[transition-state theory on rev-vdW-DF2//r2SCAN+rVV10] hydroxylated monoclinic ZrO2(-111), with 4.5 bridging OH per nm², reaction O-H* + hexyne → O-(hexyne·H)* (hexyne = 3-hexyne), 1.33 nm² cell, gas at 10 Pa (remark: this method missed its lab check on sticking probabilities; a lower path may exist): Arrhenius activation energy for reaction from the adsorbed state (250 °C) = 1.08 eV, base-10 logarithm of the unimolecular rate constant from the adsorbed state in s⁻¹ at 250 °C = 1.6, log10 of the backward rate constant (s⁻¹) at 250 °C = -0.2, log10 of forward reaction events per site per second at 250 °C, disregarding the reverse reaction = -5.6
[optB88-vdW//rev-vdW-DF2] W((CH3)3CN)(N(CH3)2) adsorbed on Si-terminated tetragonal WSi2(112) (remark: the same calculation in rev-vdW-DF2 missed its lab check): formation energy ΔEf with respect to solid tungsten and gaseous CH₄, NH₃ and H₂ = 2.68 eV